PBEsol run on GaSb [I-4m2], -2.25% uniaxial strain along [110] finished: mean strain normal to the load axis = 0.534 %
r2SCAN+rVV10 run on Pb2BiNbO6 [Pmm2] finished: conduction-band effective mass = 0.54 m₀
PET-OMat-S (machine-learned potential) run on AgVTe2 [R-3m] (remark: not the ground state) finished: formation energy from the elements = -0.1 eV per atom
LDA run on Fe2CoPd3Ni2 [Pmmm] finished: calculated band gap = 0.0 eV
PBE run on ordered W0.5Mo0.5Ru3 [P-6m2] finished: electronic DOS in a window of about ±0.2 eV centered on the Fermi energy = 1.009 states/eV per atom
LDA run on LaAuAl3 [I4mm] finished: electronic DOS in a window of about ±0.2 eV centered on the Fermi energy = 0.268 states/eV per atom
PBE+D3 run on In2AuSb3 [Imm2] finished: atomic volume = 33 Å³/atom
PBE run on NaLaAl2As2 [Pm] finished: atomic volume = 25 Å³/atom
r2SCAN run on Ba3FeNiO6 [R-3c] finished: largest atomic spin magnetic moment = 4.050 μB
PBEsol run on Sr2Ca2As2O [Cmm2], (100)-plane biaxial strain: +2%, cell clamped out of plane finished: calculated band gap = 1.2 eV
LDA run on rutile hafnium(IV) oxide finished: cell parameter a = 4.777 Å, unit-cell parameter c = 3.180 Å, density = 9.634 g cm⁻³, mean nearest-neighbour (NN) spacing = 2.060 Å [observed: HfO2 (phase not stated): density 10.108 g/cm³ (X-ray diffraction)]
AM05 run on Ba3Ti2SnO9 [Pmm2] finished: calculated band gap = 2.3 eV